[PW91] Al₁₃Os₄ [No. 12]: D(E) averaged from about 0.4 eV below to about 0.4 eV above E_F = 0.252 states/eV per atom